First-principles data

According to ωB97X-D3(BJ), the reactant complex of the gas-phase reaction Hf(CH3)2Cp2 + Si(OH)3(Si(OH)3) → Hf(Si(OH)3)(CH3)2Cp + Si(OH)3(cyclo[CHCHCHCHCH]) (singlet; second reactant: a molecular model of an oxygen vacancy, which is an Si-Si bond; surface modeled: silica) has a Si-C distance (bond that the reaction forms) of 4.08 Å and a Si-C Mayer bond order (bond that the reaction forms) of 0.00.
According to ωB97X-D3(BJ), the saddle point for the gas-phase Al(CH3)3 + Si2Cl6 → Al(SiCl3)(CH3)2 + SiCl3CH3 silylation reaction (reaction path with 2S+1 = 1) has a Si-C distance (forming bond) of 2.26 Å and a Si-C Mayer bond order (forming bond) of 0.52.